DFT results

- Co3Pt2 (C2/m): LDA (VWN) computed bandgap 0.00 eV
- TiHfO4 (Cmmm), on the lattice of GeHfO4: GW (G0W0@PBEsol) computed bandgap 3.91 eV [observed: TiHfO4 (orthorhombic, Pbcn): optical gap 3.42 eV (nanostructure, nanocrystalline sputtered film, allowed indirect transition, optical transmission)]
- SnGeO4 (Cmmm), -3% biaxial strain in the (010) plane: PBE computed bandgap 1.39 eV
- Zr2CN (R-3m, no. 166), +2% (0001) biaxial strain: LAK computed bandgap 0.00 eV